Simulation summary

r²SCAN + one-dimensional multiphonon theory with HSE06 coupling gives the Be_Hf defect in monoclinic hafnium dioxide (net spin 1 μB at charge -1 and 0 μB at charge -2) (remark: it has rearranged away from the named sites; one charge is never the lowest (negative U); the host also self-traps holes; from an extrapolated curve; near or past the s-wave limit, so it only shows fast capture; such values missed their lab check badly, and real capture can be far faster) a direct multiphonon capture cross-section at 300 K (hole capture at charge -2) of 4e-15 cm².